Computed values

- (110) tetragonal AgSn surface (I4/m), slab thickness = 22.5 Å: r2SCAN mean distance to the nearest neighbour 2.886 Å, distance between the film's outermost nuclei 21.62 Å, shortest distance between two atoms 2.842 Å
- (100) tetragonal AgSnBi surface (I4mm), slab thickness = 8.4 Å: r2SCAN surface energy 0.42 J/m2
- bixbyite lanthanum oxide, Sr_La (site 1 of 2), 1/16 substitution: r2SCAN calculated widest gap near the Fermi level 3.870 eV, calculated gap between filled and empty levels 0.000 eV; vs experiment: La2O3 (C-form, Ia-3): optical gap = 5.6 eV (film, onset of strong absorption, UV absorption edge)
- (110) tetragonal Zr₂NbAu surface (P4/mmm), slab thickness = 9.7 Å: rev-vdW-DF2 density of states within about 0.2 eV of the Fermi level 1.258 states/eV per atom